DFT results

At the EAM (force field) level, TaTiCo6 [Cmmm] shows a mixing energy relative to TiCo3 and TaCo3 in the I4/mmm structure of -1.565 meV atom⁻¹.